VTlH [#129]
functional: DFT (r2SCAN)
atomic volume: 15.4 Å3/atom

kesterite Cu2ZnGeS4 [I-4]
functional: AFQMC on cohesion (against r2SCAN)
cohesive energy correction ΔE_coh from AFQMC: 0.01 eV per atom

CoPd5SiB [#26]
functional: DFT (r2SCAN)
E_form: -0.31 eV per atom

SrYCuFeO5 [#129]
functional: r2SCAN+U
E_form: -2.47 eV per atom

Mn3H2 [#63]
functional: DFT (r2SCAN)
ρ: 5.88 g/cm3
atomization energy per atom: 2.93 eV per atom
density of states at the Fermi level: 0.314 per eV per atom

Ca2CrMn2P2O2 [#139]
functional: DFT (r2SCAN)
E_form: -1.74 eV per atom

RuIrO3 [#2]
functional: DFT (r2SCAN)
atomic volume: 11.0 Å3/atom

(20-25)-oriented Ag2GaIO6 surface [#148]
functional: r2SCAN+rVV10
E_surf: 1.01 J m-2

Pt2NiIn [#123]
functional: DFT (r2SCAN)
shear modulus μ: 79 GPa
modulus of elasticity: 209 GPa

sellaite (magnesium fluoride)
functional: r2SCAN0
E_form: -3.93 eV per atom
measured: formation enthalpy = -1123.4 kJ/mol (298 K)

Lu3Fe2AlSi2 [#63]
functional: DFT (r2SCAN)
bulk modulus B0: 92 GPa

V4O5 [#87]
functional: r2SCAN+U
spin polarisation of the current along its most favourable direction: 0.00 %
largest altermagnetic band splitting: 0.00 eV
avg. altermagnetic splitting ΔE_avg: 0.000 eV
energy gain of the most stable altermagnetic configuration over the lowest non-altermagnetic one: -25.5 meV per magnetic atom